Calculated properties

* cubic Y2O3, Zr–O defect pair (Zr(Y)–O(i)), ground-state configuration in each charge state: HSE06 (remark: not checked against measurements) ε(+/-) − Ev 1.84 eV, ∂(ε(+1/-1) − E_VBM)/∂P 1 meV/GPa, pressure coefficient of the (+1/-1) transition level relative to the conduction band, as depth below the CBM 28 meV/GPa
* HfO2 (orthorhombic, Pca21, polar) with 3.12% of the anions replaced by Se, Hf32O62Se2 periodic cell, no epitaxial constraint, relaxed lattice: HSE06 on r²SCAN+rVV10 geometries (remark: not checked against measurements) calculated electronic band gap (counting any defect levels) 3.57 eV
* wurtzite GaN [P63mc], Pt on Ga's site, charge -1, 2 unpaired electrons, no free-carrier scattering, 1e20 defects/cm³, averaged over directions: PBEsol (partly with r²SCAN force constants) + T-matrix and Boltzmann transport (remark: the same calculation in r2SCAN missed its lab check on dopants that give free carriers; the defect's scattering is probably a little low; leaves out scattering by the defect's spin or reorientation) thermal conductivity (lattice part, 200 K) 72.6 W m⁻¹ K⁻¹, thermal conductivity (lattice part, 400 K) 51.5 W m⁻¹ K⁻¹, thermal conductivity (lattice part, 600 K) 40.8 W m⁻¹ K⁻¹
* pristine surface of amorphous Al2O3, Si atom (in ClH2Si; bonded to 2 H and Cl, and to O of the surface) of reacted SiH2Cl2 (split into ClH2Si (on O) and Cl (on Al)), coverage = 0.90/nm2: r²SCAN ΔSCF on r²SCAN+rVV10 geometries (remark: its lab check passed, but had no case like this; one small patch, and a learned potential made the glass; other products may be lower) EB(Si 2p3/2) (adsorbate-free surface E_vac = 0, calibrated to one experimental line) 108.16 eV
* H at an O vacancy near the interface of amorphous Al2O3 with SnO(001), within SnO, 2.7 Å from interface no. 1: r²SCAN+rVV10 (remark: one site in one model; one charge is only metastable; the passivant doesn't stay bonded at the defect; includes a wider rearrangement of the stack; an unsure charge correction; the same calculation in HSE06 missed its lab check) thermodynamic charge transition level ε(+2/+1) referenced to the SnO valence band maximum 0.57 eV, thermodynamic charge transition level ε(+1/0) referenced to the SnO valence band maximum 1.90 eV
* gas-phase ligand exchange AlH(CH3CH(CH3)O)(CH3) + SiH4 → AlH2(CH3CH(CH3)O) + SiH3CH3: ωB97X-D3(BJ) R_Al–C (reacting bond in reactant 1) 1.94 Å, MBO of the reacting Al–C bond in reactant 1 1.09, first reactant's Hirshfeld charge on aluminum 0.58 e, Si–H interatomic distance for the bond undergoing reaction in the second reactant 1.48 Å, second-reactant Mayer bond order for the Si–H bond that undergoes reaction 0.96, Hirshfeld charge of the silicon atom in the second reactant 0.29 e
* bare α-quartz SiO2(0001), closed by siloxane bridges, one impact of a neutral 50 eV Ar atom, incident along the normal, on a line that passes 1.66 Å from O at the top and 1.59 Å from O 0.2 Å below the top, slab at 0 K, depths below the host's highest atom, negative above it: r²SCAN molecular dynamics (remark: the total energy wasn't well conserved; one trajectory, not a mean) E_kin,slab(t = 549.8 fs) 4.99 eV
* fluorinated β-Ga2O3 (010) surface with an F coverage of 11.6 nm⁻², ligand transfer F* + BCl3 → Cl* + BFCl2, which hands Cl to a top Ga atom (originally bonded to 3 F and 2 O), 1.37 nm² surface cell: ωB97M-V//r²SCAN+rVV10 (remark: r2SCAN+rVV10 missed its lab check on barriers; no saddle was found; the ligand ends on another atom; the surface is metastable, as it has a lower form) ΔE‡ relative to the adsorbed state 0.54 eV
* a-In2O3, 11 O atoms (those within 4 Å of the defect) at interstitial H (charge -1; as H on metal; nearest metals In at 1.9 Å, In at 2.7 Å, In at 2.9 Å, In at 3.1 Å and In at 3.2 Å): r2SCAN (remark: not checked against measurements; a learned potential made the glass; usually not the lowest form at this charge; without the cell's charged background, about 0.2 eV higher per unit of positive charge) mean initial-state chemical shift in O 1s binding energy with respect to the same sites in the defect-free host -0.08 eV
* Si–N bond cleavage by HF together with H3O⁺ in the silicon nitride cluster model Si(NH2)(OH)2-NHSiH3 in aqueous solution, reactants plus 3 explicit H2O, preformed etchant complex conc. 1 M, associative mechanism: PBE0-D3(BJ)/SMD//B3LYP-D4 (remark: this method missed its lab check; the change with temperature is unreliable; probably overstates the barrier, as another protonated group would leave first; rough, as its top isn't a saddle; ωB97M-V's Si-N barriers are far below those from measured etch rates) base-10 logarithm of the per-bond Eyring rate in s⁻¹ at 80 °C and a pre-associated etchant concentration of 1 mol L⁻¹ 9.5
* amorphous In-Ga-O with In:Ga = 1:2, In atom (bonded to 6 O at 2.09 to 2.32 Å), no defects, quench #7: LAK on r²SCAN geometries (remark: such values missed their lab check, which had only other elements; a learned potential made the glass) C_Q (e²qQ/h) of ¹¹⁵In 255 MHz
* amorphous In-Ga-Zn-O (In:Ga:Zn = 2:3:1), O atom (bonded to 1 In and 2 Ga; 3.11 Å from the defect) at an O vacancy (charge 0; the missing O was bonded to 2 In and 2 Ga; nearest metals Ga at 1.7 Å, In at 1.9 Å, Ga at 2.6 Å, In at 2.7 Å and Ga at 3.6 Å): r2SCAN (remark: such values missed their lab check; a learned potential made the glass) C_Q(¹⁷O) 6.11 MHz, quadrupole asymmetry parameter η 0.33
* 4H-SiC, complex of antisite Si on the C sublattice and substitutional vanadium on the Si site, 4H polytype, charge +1, on the C site with 4 Si at 1.89 Å and the Si site with 4 C at 1.88 to 1.89 Å, atom: V with 4 C at 1.91 to 2.37 Å and 4 Si at 2.29 to 2.63 Å, part of the defect: HSE06 ΔSCF on r²SCAN geometries (remark: such values missed their lab check, which had only other elements) V 2p core-level binding-energy shift relative to vanadium (V) on the Si site at charge +1 -0.92 eV
* gas-phase formation of WBrCl4 and HCl from WCl5 and HBr by protonolysis: CCSD(T)//ωB97X-D3(BJ) (remark: the same calculation in ωB97M-V missed its lab check on activation energies; strong spin-orbit coupling is left out; its basis overbinds saddles with such heavy atoms, so the barrier is probably too low) enthalpy of activation at 298 K (doublet pathway, from separated reactants) 6.0 kJ mol⁻¹
* Mo [Im-3m], W-O pair (W on Mo's site and interstitial O), 108-site supercell, 1.94 Å apart, sharing no host neighbours, O beside 4 Mo: r2SCAN excess relaxation volume of the pair over the two separated defects combined 0.3 Å³, largest displacement among the host lattice atoms 0.36 Å, partial charge on tungsten from Bader analysis 0.10 e, nearest W–Mo separation 2.58 Å, W off-site displacement 0.36 Å, partial charge on oxygen from Bader analysis -1.29 e
* O-modified Cu(111) (13.7 O nm⁻² added to the bare surface), recoil ejection of Cu from the surface, θ = 0° kick along the outward normal to Cu, 7.974 eV, anchored by 4 Cu-Cu and 2 Cu-O bonds, 0.93 Å below the highest atom, 0.66 nm² cell, 0 K, single trajectory: r²SCAN molecular dynamics local magnetic moment in the atomic spheres of the Cu at 10.49 fs 0.00 Bohr magnetons, local magnetic moment in the atomic spheres of the Cu at 22.53 fs 0.00 Bohr magnetons, local magnetic moment in the atomic spheres of the Cu at 35.57 fs 0.00 Bohr magnetons, local magnetic moment in the atomic spheres of the Cu at 47.34 fs 0.00 Bohr magnetons, local magnetic moment in the atomic spheres of the Cu at 62.7 fs 0.00 Bohr magnetons, local magnetic moment in the atomic spheres of the Cu at 79.8 fs 0.07 Bohr magnetons